Formula; Symmetry; System; Functional; Remark; A_iso(¹⁷⁷Hf) [MHz]; ¹⁷⁷Hf anisotropic hyperfine parameter b (A∥ = a + 2b) [MHz]
HfO2; Pca21; Al on Hf's site next to Sc on Hf's site, charge -1, spin 1/2, about C1 symmetry, nucleus: Hf with 7 O at 2.05 to 2.25 Å, 3.61 Å from the atom with the most spin; r2SCAN on HSE06 geometries; "this charge is never the stable one; the electron may be partly the host's own; the isotropic part lacks core polarization"; -8.30; 0.23